formula  symmetry  system  theory  remark  result
Al(N(CH3)2)3Br adsorbed on a (110)-oriented, aluminum-terminated Al3Ti substrate  -  -  RPBE//rev-vdW-DF2  the same calculation in rev-vdW-DF2 missed its lab check  formation energy E_f with respect to solid aluminum and gaseous HBr, CH4, NH3 and H2 4.79 eV
InGaZnO4 (amorphous)  -  O atom (of a hydroxyl; neighbours Ga at 1.88 Å (which has 4 O), Zn at 2.09 Å (5 O), Zn at 2.25 Å (5 O); H at 0.974 Å; 0.97 Å from the defect) at interstitial H (charge +1; as a hydroxyl; nearest metals Ga at 2.4 Å, Zn at 2.5 Å, Zn at 2.7 Å, Zn at 2.8 Å and Ga at 3.0 Å)  LAK with a full core hole on r2SCAN geometries  such values missed their lab check; a learned potential made the glass  O K-edge absorption onset shift relative to the same atom without the defect 2.45 eV; shift of the intensity-weighted mean energy of the O K-edge absorption vs. the same atom with the defect absent 0.68 eV
wurtzite BeO  -  Ge_Be, uncharged defects, mean over crystal directions  HSE06 (partly with r2SCAN force constants) + T-matrix and Boltzmann transport  the same calculation in r2SCAN missed its lab check  number density of defects degrading the 300 K lattice thermal conductivity by 10% 3.6e+18 cm^-3; number density of defects degrading the 300 K lattice thermal conductivity by 50% 4.4e+19 cm^-3
zinc-blende ZnSe  F-43m  Sb_Se  DFT-HSE06  not checked against measurements  zero-phonon line energy E_ZPL for capture of an electron by the defect with charge 0 1.44 eV; lattice relaxation energy for electron capture by the 0 charge state 0.40 eV; average phonon energy for electron capture in charge state 0 24 meV; HR factor S, lower limit (e⁻ capture, charge state 0) 16.7; classical barrier height Eb for radiationless electron capture at defect charge 0 0.66 eV; emission peak energy for radiative electron capture in charge state 0 1.03 eV
Ru4 cluster on Ru(0001)  -  energetically preferred 3D or upright adsorption geometry  r2SCAN+rVV10  -  minimum Ru-Ru interatomic distance in the cluster 2.36 Å; min. distance to a surface ruthenium atom 2.39 Å; qB(cluster) -0.01 e; sum of the Hirshfeld spin moments of the cluster atoms 3.7 μ_B; binding energy of the cluster to the surface, relative to the free cluster in the same frozen geometry (positive if bound) 12.70 eV
monoclinic HfO2  -  Si_Hf–Ti_Hf pair, charge 0, C1 symmetry, atom: the defect's Si, with 4 O as neighbours  DFT-r2SCAN  -  Einstein wavenumber ν̃_E in the stiffest direction with the remaining atoms held fixed 624 cm⁻¹; middle principal Einstein frequency of the atom with the rest of the lattice held fixed 606 cm⁻¹; ν̃_E (softest axis, all other atoms fixed) 500 cm⁻¹
gas-phase dissociative ionization e⁻ + Si(CH2Ph)F3 → Si(CH2Ph)F2⁺ (rearranged) + F + 2 e⁻  -  -  ωB97M-V//ωB97X-D3(BJ)  not checked against measurements  thermochemical onset at 0 K 13.69 eV
Ir  Fm-3m  suspended (111)-oriented film, 3.11 nm in thickness,, 14-atomic-layer-thick film  PBEsol + non-self-consistent spin-orbit coupling on rescaled r2SCAN geometries  -  electronic density of states at the Fermi energy, N(EF) 1.01 states/(eV atom)
BN  F-43m  C_B–V_B pair, most stable geometry for each charge state  DFT-r2SCAN  not checked against measurements  min eig(Pij), elastic dipole tensor, q = -1, EF − E_VBM = 0 (positive for expansion) -5.4 eV; median eigenvalue of Pij for q = -1 and EF = Ev (positive = lattice expansion) 3.0 eV; highest principal component of the elastic dipole tensor, P_max (charge state -1, Fermi level at the valence band maximum, positive for expansion of the host) 4.8 eV
decomposition of NH2* to NH* + H* over silicon-terminated tetragonal MoSi2(112) with preadsorbed nitrogen (9.7 atoms/nm²)  -  supercell area of 1.24 nm²  optB88-vdW//rev-vdW-DF2  the same calculation in rev-vdW-DF2 missed its lab check on clean surfaces' barriers; the layer has a lower arrangement that the search missed; the barrier may be too high, as the path starts above the reactants' lowest state; the surface itself rearranges; may include a further rebuilding of the surface; the barrier may be too low, as DFT didn't follow the whole path  coverage-induced shift of the transition-state energy from its clean-surface value, both relative to the gas phase -0.29 eV
alpha-AlF3  R-3c  C on F's site, in the growth that favours it most, with chemical potentials relative to the elements of 0 eV for C and -5.04 eV for F  r2SCAN with HSE06 band edges  an unsure finite-size correction; not checked against measurements  E_f(q = +3, EF = E_VBM) -5.17 eV; E_f(q = +2, EF = E_VBM) -2.18 eV; E_f(q = -3, EF = E_VBM) 32.70 eV
amorphous Ga-Zn oxide (Ga:Zn = 1:2)  -  Ga atom (neighbours O at 1.82, 1.87 and 1.90 Å; nearest metal Zn at 2.74 Å; 2.55 Å from the defect) with the most spin in its sphere at interstitial H (charge 0; as a hydroxyl; nearest metals Ga at 2.4 Å, Zn at 2.5 Å, Ga at 2.6 Å, Zn at 2.7 Å and Zn at 2.8 Å)  LAK on r2SCAN geometries  a learned potential made the glass; this form is never the stable one in HSE06  s-orbital spin population in the atom's PAW sphere 0.092 electrons; p-electron spin moment of the atom within its PAW sphere 0.095 electrons; atomic d spin population ρd within the PAW radius 0.010 electrons